Relaxed structures from a DFT study of these cases, among others:
- the reaction OH(surface) + HF(g) → F(surface) + H2O(g) on hydroxylated wurtzite ZnO(0001), with 5.6 bridging OH per nm², after replacing 0.9 OH per nm² by F
- the reaction OH(surface) + 1/2 F2(g) → F(surface) + 1/2 O2(g) + 1/2 H2(g) on hydroxylated wurtzite ZnO(0001), with 5.6 bridging OH per nm², after replacing 0.9 OH per nm² by F
- the reaction OH(surface) + HF(g) → F(surface) + H2O(g) on hydroxylated wurtzite ZnO(0001), with 5.6 bridging OH per nm², after replacing 1.8 OH per nm² by F
- the reaction OH(surface) + 1/2 F2(g) → F(surface) + 1/2 O2(g) + 1/2 H2(g) on hydroxylated wurtzite ZnO(0001), with 5.6 bridging OH per nm², after replacing 1.8 OH per nm² by F
- the removal of one surface atom as ZnF2(g) on hydroxylated wurtzite ZnO(0001), with 5.6 bridging OH per nm², after replacing 1.8 OH per nm² by F
- the reaction OH(surface) + HF(g) → F(surface) + H2O(g) on hydroxylated wurtzite ZnO(0001), with 5.6 bridging OH per nm², after replacing 3.7 OH per nm² by F
- the reaction OH(surface) + 1/2 F2(g) → F(surface) + 1/2 O2(g) + 1/2 H2(g) on hydroxylated wurtzite ZnO(0001), with 5.6 bridging OH per nm², after replacing 3.7 OH per nm² by F
- the removal of one surface atom as ZnF2(g) on hydroxylated wurtzite ZnO(0001), with 5.6 bridging OH per nm², after replacing 3.7 OH per nm² by F

They can include metastable forms and reference structures, such as a clean host or a free molecule. Learned potentials proposed many of the starting structures, and made any amorphous part.

The surface at one coverage (FH11O53Zn48), relaxed in r2SCAN+rVV10 with the first 54 atoms held:
113
Lattice="11.174 0 0 -5.587 9.677 0 0 0 31" pbc="T T F"
H 0.863 1.576 2
H 6.45 1.576 2
H 0.863 4.802 2
H 6.45 4.801 2
H 0.863 8.027 2
H 6.45 8.027 2
O 0.86 1.577 2.964
O 6.447 1.577 2.964
O 3.672 3.197 2.997
O 9.259 3.197 2.997
O 0.86 4.803 2.964
O 6.447 4.803 2.964
O -1.915 6.423 2.997
O 3.672 6.423 2.997
O 0.86 8.028 2.964
O 6.447 8.029 2.964
O -1.915 9.648 2.997
O 3.672 9.649 2.997
Zn 4.475 1.585 3.592
Zn 10.062 1.585 3.592
Zn 1.898 3.19 3.626
Zn 7.486 3.19 3.626
Zn -1.112 4.81 3.592
Zn 4.475 4.81 3.592
Zn -3.689 6.416 3.626
Zn 1.899 6.416 3.626
Zn -1.112 8.036 3.592
Zn 4.475 8.036 3.592
Zn -3.689 9.642 3.626
Zn 1.898 9.642 3.626
O 4.606 1.587 5.586
O 10.193 1.587 5.586
O 1.751 3.179 5.559
O 7.339 3.179 5.559
O -0.981 4.812 5.586
O 4.606 4.812 5.586
O 1.752 6.405 5.559
O 7.339 6.405 5.559
O -0.981 8.038 5.586
O 4.606 8.038 5.586
O -3.836 9.63 5.559
O 1.751 9.63 5.559
Zn 3.638 3.2 6.166
Zn 9.225 3.2 6.166
Zn -1.949 6.425 6.166
Zn 3.638 6.425 6.166
Zn -1.949 9.651 6.166
Zn 3.638 9.651 6.166
Zn 0.864 1.565 6.272
Zn 6.451 1.565 6.272
Zn 0.864 4.791 6.272
Zn 6.451 4.79 6.272
Zn 0.864 8.016 6.272
Zn 6.451 8.016 6.272
O 3.59 3.182 8.143
O 9.193 3.199 8.131
O -2.021 6.425 8.128
O 3.615 9.623 8.141
O -1.981 9.657 8.11
O 6.463 1.539 8.231
O 0.885 1.614 8.211
O 0.839 4.785 8.225
O 6.479 4.778 8.237
O 3.597 6.435 8.168
O 6.501 8.029 8.231
O 0.863 8.05 8.21
Zn 10.156 1.581 8.684
Zn 4.568 4.784 8.659
Zn -1.053 8.036 8.711
Zn 4.616 8.052 8.731
Zn 4.554 1.562 8.753
Zn -1.067 4.835 8.759
Zn 1.807 0.007 8.898
Zn 7.387 3.138 8.901
Zn 1.706 6.417 8.856
Zn 1.782 3.206 8.972
Zn 7.368 6.405 8.981
Zn 1.805 9.62 8.961
O 10.137 1.564 10.61
O 4.547 4.832 10.627
O -1.054 8.044 10.616
O 4.531 1.568 10.686
O -1.162 4.883 10.689
O 4.693 7.967 10.715
O 1.823 0.143 10.841
O 7.412 3.05 10.904
O 1.727 6.423 10.851
Zn 3.603 6.445 10.914
O 1.893 9.569 10.948
O 1.81 3.286 10.969
O 7.273 6.33 10.979
Zn 3.723 3.198 11.344
Zn 9.321 3.183 11.302
Zn 6.354 4.649 11.386
Zn 3.804 9.605 11.352
Zn 0.709 1.644 11.547
Zn -1.954 6.544 11.513
Zn -1.898 9.591 11.472
Zn 6.305 1.487 11.552
Zn 0.62 4.846 11.586
Zn 0.676 8.03 11.565
Zn -4.629 8.178 11.583
O 5.421 0.001 12.715
O -0.296 3.169 12.694
O 5.337 3.357 12.691
O -0.191 6.432 12.729
O 5.374 9.605 12.704
F -2.896 8.075 12.759
H -0.416 3.149 13.647
H 5.263 3.455 13.644
H -0.299 6.483 13.682
H 5.315 9.602 13.662
H -0.279 9.654 13.669

The surface at one coverage (FH11O53Zn48), relaxed in r2SCAN+rVV10 with the first 54 atoms held:
113
Lattice="11.174 0 0 -5.587 9.677 0 0 0 31" pbc="T T F"
H 0.863 1.576 2
H 6.45 1.576 2
H 0.863 4.802 2
H 6.45 4.801 2
H 0.863 8.027 2
H 6.45 8.027 2
O 0.86 1.577 2.964
O 6.447 1.577 2.964
O 3.672 3.197 2.997
O 9.259 3.197 2.997
O 0.86 4.803 2.964
O 6.447 4.803 2.964
O -1.915 6.423 2.997
O 3.672 6.423 2.997
O 0.86 8.028 2.964
O 6.447 8.029 2.964
O -1.915 9.648 2.997
O 3.672 9.649 2.997
Zn 4.475 1.585 3.592
Zn 10.062 1.585 3.592
Zn 1.898 3.19 3.626
Zn 7.486 3.19 3.626
Zn -1.112 4.81 3.592
Zn 4.475 4.81 3.592
Zn -3.689 6.416 3.626
Zn 1.899 6.416 3.626
Zn -1.112 8.036 3.592
Zn 4.475 8.036 3.592
Zn -3.689 9.642 3.626
Zn 1.898 9.642 3.626
O 4.606 1.587 5.586
O 10.193 1.587 5.586
O 1.751 3.179 5.559
O 7.339 3.179 5.559
O -0.981 4.812 5.586
O 4.606 4.812 5.586
O 1.752 6.405 5.559
O 7.339 6.405 5.559
O -0.981 8.038 5.586
O 4.606 8.038 5.586
O -3.836 9.63 5.559
O 1.751 9.63 5.559
Zn 3.638 3.2 6.166
Zn 9.225 3.2 6.166
Zn -1.949 6.425 6.166
Zn 3.638 6.425 6.166
Zn -1.949 9.651 6.166
Zn 3.638 9.651 6.166
Zn 0.864 1.565 6.272
Zn 6.451 1.565 6.272
Zn 0.864 4.791 6.272
Zn 6.451 4.79 6.272
Zn 0.864 8.016 6.272
Zn 6.451 8.016 6.272
O 3.592 3.24 8.149
O 9.191 3.153 8.139
O 3.579 6.436 8.123
O 3.611 9.626 8.115
O -1.948 9.657 8.129
O 0.871 1.586 8.231
O 6.472 1.569 8.215
O 0.847 4.754 8.206
O -2.002 6.428 8.153
O 0.863 8.027 8.196
O 6.502 8.028 8.239
O 6.46 4.803 8.274
Zn 4.564 1.616 8.686
Zn -1.049 4.793 8.7
Zn 4.573 8.032 8.702
Zn 10.142 1.536 8.768
Zn 4.535 4.856 8.75
Zn -1.013 8.034 8.758
Zn 7.387 3.158 8.913
Zn 1.731 6.393 8.86
Zn 1.801 9.613 8.909
Zn -3.761 9.674 8.887
Zn 1.778 3.187 8.972
Zn 7.379 6.418 8.974
O 4.568 1.711 10.619
O -1.152 4.765 10.627
O 4.65 7.974 10.627
O 10.1 1.433 10.705
O 4.501 4.998 10.722
O -1.002 8.05 10.691
O 1.637 6.309 10.787
O 1.809 9.613 10.845
O 1.927 0.055 10.868
O 7.394 3.124 10.94
O 1.806 3.183 10.971
O 7.354 6.416 11.073
Zn 3.825 0.039 11.316
Zn 9.319 3.097 11.323
Zn 3.722 3.302 11.317
Zn 3.483 6.564 11.298
Zn 6.342 1.49 11.446
Zn 6.32 4.709 11.379
Zn -1.835 6.434 11.358
Zn 6.425 8.175 11.377
Zn 3.688 9.469 11.515
Zn 0.708 1.56 11.587
Zn 0.623 4.771 11.551
Zn 0.82 7.991 11.704
O 5.361 0.125 12.701
O -0.298 3.153 12.7
F 5.261 3.493 12.715
O -0.291 6.377 12.733
O 2.79 7.901 12.713
O 5.562 9.539 12.717
H 5.226 0.348 13.625
H -0.416 3.175 13.653
H -0.415 6.334 13.684
H 2.937 7.794 13.656
H 5.571 9.468 13.675

The surface at one coverage (F2H10O52Zn48), relaxed in r2SCAN+rVV10 with the first 54 atoms held:
112
Lattice="11.174 0 0 -5.587 9.677 0 0 0 31" pbc="T T F"
H 0.863 1.576 2
H 6.45 1.576 2
H 0.863 4.802 2
H 6.45 4.801 2
H 0.863 8.027 2
H 6.45 8.027 2
O 0.86 1.577 2.964
O 6.447 1.577 2.964
O 3.672 3.197 2.997
O 9.259 3.197 2.997
O 0.86 4.803 2.964
O 6.447 4.803 2.964
O -1.915 6.423 2.997
O 3.672 6.423 2.997
O 0.86 8.028 2.964
O 6.447 8.029 2.964
O -1.915 9.648 2.997
O 3.672 9.649 2.997
Zn 4.475 1.585 3.592
Zn 10.062 1.585 3.592
Zn 1.898 3.19 3.626
Zn 7.486 3.19 3.626
Zn -1.112 4.81 3.592
Zn 4.475 4.81 3.592
Zn -3.689 6.416 3.626
Zn 1.899 6.416 3.626
Zn -1.112 8.036 3.592
Zn 4.475 8.036 3.592
Zn -3.689 9.642 3.626
Zn 1.898 9.642 3.626
O 4.606 1.587 5.586
O 10.193 1.587 5.586
O 1.751 3.179 5.559
O 7.339 3.179 5.559
O -0.981 4.812 5.586
O 4.606 4.812 5.586
O 1.752 6.405 5.559
O 7.339 6.405 5.559
O -0.981 8.038 5.586
O 4.606 8.038 5.586
O -3.836 9.63 5.559
O 1.751 9.63 5.559
Zn 3.638 3.2 6.166
Zn 9.225 3.2 6.166
Zn -1.949 6.425 6.166
Zn 3.638 6.425 6.166
Zn -1.949 9.651 6.166
Zn 3.638 9.651 6.166
Zn 0.864 1.565 6.272
Zn 6.451 1.565 6.272
Zn 0.864 4.791 6.272
Zn 6.451 4.79 6.272
Zn 0.864 8.016 6.272
Zn 6.451 8.016 6.272
O 3.588 3.188 8.127
O 9.175 3.188 8.127
O -2.014 6.418 8.131
O 3.572 6.418 8.131
O -2 9.648 8.127
O 3.588 9.648 8.127
O 0.888 1.575 8.227
O 6.475 1.575 8.227
O 0.886 4.801 8.233
O 6.474 4.8 8.233
O 0.886 8.027 8.233
O 6.474 8.027 8.233
Zn 4.562 1.579 8.69
Zn 10.149 1.579 8.69
Zn -1.033 4.805 8.673
Zn 4.554 4.805 8.673
Zn -1.033 8.031 8.673
Zn 4.554 8.031 8.672
Zn 1.786 3.184 8.953
Zn 7.373 3.184 8.953
Zn 1.77 6.414 8.965
Zn 7.357 6.414 8.965
Zn -3.801 9.644 8.954
Zn 1.786 9.644 8.953
O 4.554 1.577 10.619
O 10.141 1.576 10.619
O -1.064 4.807 10.6
O 4.524 4.808 10.6
O -1.064 8.023 10.6
O 4.524 8.022 10.599
O 1.816 3.184 10.952
O 7.403 3.183 10.953
O 1.769 6.416 10.993
O 7.356 6.416 10.994
O 1.816 9.649 10.953
O -3.772 9.65 10.953
Zn 3.726 3.189 11.316
Zn 9.313 3.188 11.316
Zn -1.886 6.415 11.281
Zn 3.7 6.415 11.281
Zn -1.862 9.642 11.317
Zn 3.726 9.641 11.318
Zn 0.672 4.79 11.549
Zn 6.259 4.79 11.549
Zn 0.673 8.042 11.548
Zn 6.259 8.042 11.549
Zn 0.699 1.579 11.577
Zn 6.285 1.578 11.578
O -0.273 3.225 12.68
O 5.314 3.227 12.68
F -0.375 6.411 12.695
F 5.21 6.412 12.695
O -0.274 9.6 12.681
O 5.312 9.597 12.681
H -0.39 3.316 13.629
H 5.195 3.32 13.629
H -0.392 9.503 13.63
H 5.192 9.496 13.63

The surface at one coverage (F4H8O50Zn48), relaxed in r2SCAN+rVV10 with the first 54 atoms held:
110
Lattice="11.174 0 0 -5.587 9.677 0 0 0 31" pbc="T T F"
H 0.863 1.576 2
H 6.45 1.576 2
H 0.863 4.802 2
H 6.45 4.801 2
H 0.863 8.027 2
H 6.45 8.027 2
O 0.86 1.577 2.964
O 6.447 1.577 2.964
O 3.672 3.197 2.997
O 9.259 3.197 2.997
O 0.86 4.803 2.964
O 6.447 4.803 2.964
O -1.915 6.423 2.997
O 3.672 6.423 2.997
O 0.86 8.028 2.964
O 6.447 8.029 2.964
O -1.915 9.648 2.997
O 3.672 9.649 2.997
Zn 4.475 1.585 3.592
Zn 10.062 1.585 3.592
Zn 1.898 3.19 3.626
Zn 7.486 3.19 3.626
Zn -1.112 4.81 3.592
Zn 4.475 4.81 3.592
Zn -3.689 6.416 3.626
Zn 1.899 6.416 3.626
Zn -1.112 8.036 3.592
Zn 4.475 8.036 3.592
Zn -3.689 9.642 3.626
Zn 1.898 9.642 3.626
O 4.606 1.587 5.586
O 10.193 1.587 5.586
O 1.751 3.179 5.559
O 7.339 3.179 5.559
O -0.981 4.812 5.586
O 4.606 4.812 5.586
O 1.752 6.405 5.559
O 7.339 6.405 5.559
O -0.981 8.038 5.586
O 4.606 8.038 5.586
O -3.836 9.63 5.559
O 1.751 9.63 5.559
Zn 3.638 3.2 6.166
Zn 9.225 3.2 6.166
Zn -1.949 6.425 6.166
Zn 3.638 6.425 6.166
Zn -1.949 9.651 6.166
Zn 3.638 9.651 6.166
Zn 0.864 1.565 6.272
Zn 6.451 1.565 6.272
Zn 0.864 4.791 6.272
Zn 6.451 4.79 6.272
Zn 0.864 8.016 6.272
Zn 6.451 8.016 6.272
O 3.652 3.181 8.118
O 9.239 3.181 8.118
O 0.894 1.585 8.208
O 6.481 1.585 8.208
O 0.876 4.798 8.211
O 6.464 4.798 8.211
O -1.967 6.429 8.154
O 3.62 6.429 8.154
O 0.838 7.995 8.243
O 6.425 7.995 8.243
O -2.01 9.67 8.15
O 3.577 9.67 8.15
Zn 4.592 1.585 8.768
Zn 10.179 1.585 8.768
Zn -1.022 4.791 8.751
Zn 4.565 4.791 8.751
Zn -1.068 8.069 8.763
Zn 4.519 8.069 8.763
Zn 1.835 3.197 8.873
Zn 7.422 3.197 8.873
Zn 1.798 6.383 8.901
Zn 7.385 6.383 8.901
Zn -3.849 9.632 8.896
Zn 1.738 9.632 8.896
O -0.874 1.53 10.698
O 4.713 1.53 10.698
O -1.03 4.788 10.686
O 4.557 4.789 10.685
O -1.163 8.166 10.742
O 4.424 8.166 10.741
O 1.943 3.272 10.805
O 7.529 3.272 10.805
O 1.832 6.354 10.909
O 7.418 6.355 10.909
O -3.968 9.557 10.883
O 1.619 9.557 10.883
Zn 3.518 0.131 11.3
Zn 9.105 0.131 11.299
Zn -1.842 6.42 11.301
Zn 3.746 6.42 11.301
Zn 0.695 7.898 11.34
Zn 6.281 7.899 11.339
Zn 0.953 1.712 11.543
Zn 6.54 1.712 11.542
Zn 3.797 3.096 11.493
Zn 9.383 3.095 11.493
Zn 0.766 4.746 11.499
Zn 6.353 4.746 11.498
F -0.25 6.578 12.646
F 5.335 6.579 12.646
F 2.794 1.47 12.681
F 8.381 1.472 12.681
O -0.051 3.217 12.683
O 5.535 3.218 12.682
H -0.073 3.228 13.644
H 5.512 3.229 13.643

The surface at one coverage (F4H8O50Zn48), relaxed in r2SCAN+rVV10 with the first 54 atoms held:
110
Lattice="11.174 0 0 -5.587 9.677 0 0 0 31" pbc="T T F"
H 0.863 1.576 2
H 6.45 1.576 2
H 0.863 4.802 2
H 6.45 4.801 2
H 0.863 8.027 2
H 6.45 8.027 2
O 0.86 1.577 2.964
O 6.447 1.577 2.964
O 3.672 3.197 2.997
O 9.259 3.197 2.997
O 0.86 4.803 2.964
O 6.447 4.803 2.964
O -1.915 6.423 2.997
O 3.672 6.423 2.997
O 0.86 8.028 2.964
O 6.447 8.029 2.964
O -1.915 9.648 2.997
O 3.672 9.649 2.997
Zn 4.475 1.585 3.592
Zn 10.062 1.585 3.592
Zn 1.898 3.19 3.626
Zn 7.486 3.19 3.626
Zn -1.112 4.81 3.592
Zn 4.475 4.81 3.592
Zn -3.689 6.416 3.626
Zn 1.899 6.416 3.626
Zn -1.112 8.036 3.592
Zn 4.475 8.036 3.592
Zn -3.689 9.642 3.626
Zn 1.898 9.642 3.626
O 4.606 1.587 5.586
O 10.193 1.587 5.586
O 1.751 3.179 5.559
O 7.339 3.179 5.559
O -0.981 4.812 5.586
O 4.606 4.812 5.586
O 1.752 6.405 5.559
O 7.339 6.405 5.559
O -0.981 8.038 5.586
O 4.606 8.038 5.586
O -3.836 9.63 5.559
O 1.751 9.63 5.559
Zn 3.638 3.2 6.166
Zn 9.225 3.2 6.166
Zn -1.949 6.425 6.166
Zn 3.638 6.425 6.166
Zn -1.949 9.651 6.166
Zn 3.638 9.651 6.166
Zn 0.864 1.565 6.272
Zn 6.451 1.565 6.272
Zn 0.864 4.791 6.272
Zn 6.451 4.79 6.272
Zn 0.864 8.016 6.272
Zn 6.451 8.016 6.272
O 3.59 3.193 8.123
O 9.177 3.193 8.123
O -2.007 6.418 8.131
O 3.58 6.418 8.131
O -2.008 9.645 8.131
O 3.579 9.645 8.131
O 0.887 1.574 8.229
O 6.474 1.574 8.229
O 0.887 4.8 8.23
O 6.474 4.8 8.229
O 0.884 8.026 8.236
O 6.471 8.026 8.236
Zn 4.558 1.582 8.681
Zn 10.145 1.582 8.68
Zn -1.028 4.805 8.681
Zn 4.558 4.805 8.681
Zn -1.034 8.032 8.678
Zn 4.553 8.032 8.678
Zn 7.377 3.187 8.95
Zn 1.791 3.187 8.95
Zn 1.777 6.41 8.962
Zn 7.364 6.41 8.961
Zn -3.811 9.642 8.962
Zn 1.777 9.642 8.962
O 4.536 1.579 10.608
O 10.123 1.58 10.607
O -1.049 4.806 10.608
O 4.537 4.806 10.609
O -1.069 8.031 10.61
O 4.519 8.032 10.61
O 1.825 3.188 10.942
O 7.412 3.189 10.941
O 1.789 6.41 10.977
O 7.377 6.41 10.976
O -3.799 9.644 10.977
O 1.788 9.645 10.977
Zn 3.729 3.192 11.332
Zn 9.316 3.193 11.331
Zn -1.875 6.413 11.289
Zn 3.711 6.413 11.289
Zn -1.877 9.65 11.289
Zn 3.711 9.651 11.289
Zn 0.671 8.028 11.54
Zn 6.259 8.027 11.539
Zn 0.686 1.59 11.556
Zn 6.274 1.59 11.554
Zn 0.689 4.789 11.553
Zn 6.276 4.789 11.553
O -0.258 3.193 12.664
O 5.329 3.193 12.664
F -0.323 6.44 12.659
F 5.266 6.441 12.659
F -0.323 9.628 12.659
F 5.263 9.633 12.66
H -0.362 3.194 13.62
H 5.226 3.194 13.62

The surface at one coverage (F6H6O48Zn48), relaxed in r2SCAN+rVV10 with the first 54 atoms held:
108
Lattice="11.174 0 0 -5.587 9.677 0 0 0 31" pbc="T T F"
H 0.863 1.576 2
H 6.45 1.576 2
H 0.863 4.802 2
H 6.45 4.801 2
H 0.863 8.027 2
H 6.45 8.027 2
O 0.86 1.577 2.964
O 6.447 1.577 2.964
O 3.672 3.197 2.997
O 9.259 3.197 2.997
O 0.86 4.803 2.964
O 6.447 4.803 2.964
O -1.915 6.423 2.997
O 3.672 6.423 2.997
O 0.86 8.028 2.964
O 6.447 8.029 2.964
O -1.915 9.648 2.997
O 3.672 9.649 2.997
Zn 4.475 1.585 3.592
Zn 10.062 1.585 3.592
Zn 1.898 3.19 3.626
Zn 7.486 3.19 3.626
Zn -1.112 4.81 3.592
Zn 4.475 4.81 3.592
Zn -3.689 6.416 3.626
Zn 1.899 6.416 3.626
Zn -1.112 8.036 3.592
Zn 4.475 8.036 3.592
Zn -3.689 9.642 3.626
Zn 1.898 9.642 3.626
O 4.606 1.587 5.586
O 10.193 1.587 5.586
O 1.751 3.179 5.559
O 7.339 3.179 5.559
O -0.981 4.812 5.586
O 4.606 4.812 5.586
O 1.752 6.405 5.559
O 7.339 6.405 5.559
O -0.981 8.038 5.586
O 4.606 8.038 5.586
O -3.836 9.63 5.559
O 1.751 9.63 5.559
Zn 3.638 3.2 6.166
Zn 9.225 3.2 6.166
Zn -1.949 6.425 6.166
Zn 3.638 6.425 6.166
Zn -1.949 9.651 6.166
Zn 3.638 9.651 6.166
Zn 0.864 1.565 6.272
Zn 6.451 1.565 6.272
Zn 0.864 4.791 6.272
Zn 6.451 4.79 6.272
Zn 0.864 8.016 6.272
Zn 6.451 8.016 6.272
O 3.584 3.192 8.129
O 9.171 3.192 8.129
O -2.002 6.418 8.128
O 3.585 6.418 8.129
O -2.003 9.644 8.129
O 3.585 9.644 8.129
O 0.885 1.575 8.231
O 6.472 1.575 8.231
O 0.885 4.801 8.231
O 6.472 4.801 8.231
O 0.885 8.027 8.231
O 6.472 8.027 8.231
Zn 4.556 1.58 8.684
Zn 10.143 1.58 8.684
Zn -1.031 4.805 8.683
Zn 4.556 4.805 8.684
Zn -1.031 8.031 8.684
Zn 4.556 8.031 8.684
Zn 1.782 3.188 8.955
Zn 7.369 3.188 8.955
Zn 1.781 6.414 8.954
Zn 7.369 6.414 8.953
Zn -3.806 9.639 8.955
Zn 1.782 9.64 8.954
O 4.531 1.577 10.614
O 10.118 1.577 10.613
O -1.055 4.802 10.613
O 4.531 4.802 10.614
O -1.055 8.028 10.613
O 4.532 8.029 10.614
O 1.805 3.19 10.962
O 7.391 3.191 10.962
O 1.804 6.417 10.96
O 7.393 6.416 10.959
O -3.783 9.641 10.962
O 1.805 9.643 10.961
Zn 3.719 3.189 11.303
Zn 9.306 3.19 11.301
Zn -1.867 6.415 11.3
Zn 3.719 6.416 11.298
Zn -1.868 9.64 11.3
Zn 3.719 9.642 11.301
Zn 0.689 1.577 11.541
Zn 6.277 1.577 11.54
Zn 0.69 4.803 11.54
Zn 6.278 4.804 11.539
Zn 0.691 8.029 11.539
Zn 6.278 8.027 11.54
F -0.287 3.187 12.632
F 5.3 3.186 12.632
F -0.284 6.411 12.631
F 5.307 6.415 12.63
F -0.284 9.638 12.631
F 5.301 9.642 12.632
